Calculated properties

formula  space group  case  theory  remark  Bader charge on F for defect charge state q = +2 [e]
ZrSiO4  I41/amd  interstitial F  r²SCAN  this charge state isn't settled  -0.87